Calculated properties

According to PBEsol, substitutional Co on the Fe site in tetragonal MgFeIr2 in #123 (1/8 substitution) (remark: doubtful) has a lattice parameter a of 2.735 angstrom, a lattice parameter c of 7.355 angstrom, an average distance from the impurity site to the 12 nearest atoms of 2.594 angstrom and a change in cell volume per atom of -0.232 %. At the r2SCAN level, monoclinic In2GaAs2Sb in #6 shows a lattice parameter a of 7.495 angstrom, a b lattice parameter of 4.331 angstrom, a lattice parameter c of 10.57 angstrom and a β (conventional cell) of 90.31 deg. At the PBEsol level, IrSnTe4 in C2/m shows a lattice parameter a of 12.93 angstrom, a b lattice parameter of 4.080 angstrom, a lattice parameter c of 7.231 angstrom, a ρ_calc of 8.376 g/cc, an average nearest-neighbor distance of 2.709 angstrom and a β (conventional cell) of 121.4 deg. According to r2SCAN, tetragonal CoNi2 in #141 has a lattice parameter a of 3.523 angstrom, a lattice parameter c of 20.50 angstrom, a ρ_calc of 9.203 g/cc, an average nearest-neighbor distance of 2.429 angstrom and a shortest nearest-neighbor distance of 2.407 angstrom. At the r2SCAN level, substitutional Al on the In site (next to 2 P and 2 Sb) in orthorhombic In5PAs2Sb2 in #44 (10% Al substitution) shows a lattice parameter a of 4.379 angstrom, a b lattice parameter of 21.94 angstrom, a lattice parameter c of 6.200 angstrom, an average distance from the impurity site to the 4 nearest atoms of 2.559 angstrom and a change in cell volume per atom of -2.121 %. At the r2SCAN level, tetragonal Ti3Cu4 in #139 shows a lattice parameter a of 3.114 angstrom and a lattice parameter c of 19.79 angstrom. As measured, it has a = 3.126 Å (Ti3Cu4 type). At the r2SCAN+D3(BJ) level, NbMo3S4Se4 in P-6m2 shows a lattice parameter a of 3.272 angstrom and a lattice parameter c of 25.19 angstrom. According to r2SCAN, Ge substituting for P (site 2 of 2) in LiTiP2O7 in P21 (1 in 8) has a lattice parameter a of 4.930 angstrom, a b lattice parameter of 8.168 angstrom, a lattice parameter c of 7.056 angstrom, an average distance from the impurity site to the 4 nearest atoms of 1.743 angstrom and a change in cell volume per atom of 0.051 %.